Formula  Symmetry  System  Functional  Remark  Misfit volume per O solute atom with respect to the pure host [Å³]
Ge  Fd-3m  ordered alloy with O on 1 of 16 Ge sites, neutral Ge15O cell of symmetry Imm2  r²SCAN  good to about 1 Å³  -4.3